{"formula": "alpha-gallium oxide", "case": "P_Ga defect, charge +2, no free-carrier scattering, 1e20 defects/cm³, averaged over directions", "xc": "r2SCAN + T-matrix and Boltzmann transport", "remark": "this method missed its lab check on dopants that give free carriers; the defect's scattering is probably a little low", "suppression of the phonon thermal conductivity at room temperature [%]": 8.4, "defect contribution to the thermal resistivity at room temperature [m K/kW]": 5.6}
{"formula": "bare W(110)", "case": "reaction C4H7O* + H2 → butanal + H* at a full inhibitor layer of butanal (bound by butanal → C4H7O* + ½ H2; 4.0 per nm²), 1.48 nm² cell", "xc": "rev-vdW-DF2//r2SCAN+rVV10", "remark": "r2SCAN+rVV10 missed its lab check on layers' densities and losses", "reaction energy from the separated reactants to the adsorbed products [eV]": -0.84, "energy of the separated products relative to the separated reactants [eV]": 1.34, "ΔE, separated reactants → separated products, annealed surface [eV]": 1.12, "byproduct desorption energy, E_des [eV]": 2.17}
{"formula": "Mo growth on Mo(110) by thermal ALD with (EtCp)2MoH2 as the precursor followed by H₂O as the co-reactant", "case": "doses: 10 Pa for 2 s then 100 Pa for 10 s, with 5 s purges", "xc": "a mean-field microkinetic model on r2SCAN+rVV10//rev-vdW-DF2 (worse than guessing on published processes)", "remark": "this model missed its lab check; the precursor already loosens a ligand as it lands; the model has no sink for the precursor's carbon, so any that stays limits growth; saturation is unsure, as dense layers rebuild the surface; no growth of Mo, with solid MoO2 favoured; that may be false, as this functional puts deposition too far uphill", "net growth per cycle (GPC) of Mo at 100 °C [atoms/nm²]": 0.00, "net growth per cycle (GPC) of Mo at 200 °C [atoms/nm²]": 0.00, "net growth per cycle (GPC) of Mo at 300 °C [atoms/nm²]": 0.00}
{"formula": "the (131) twin boundary in C54 TiSi2", "case": "with a the shortest axis and c the longest", "xc": "DFT-PBEsol", "remark": "not checked against measurements", "γGB [J/m2]": 0.560}